DFT results

Compound  Symmetry  Method  Mean distance from Cu to its 10 nearest neighbours [Å]  Mean distance from Ni to its 10 nearest neighbours [Å]
monoclinic Al5Cu4Ni  C2/m, monoclinic  PBE  2.576  2.515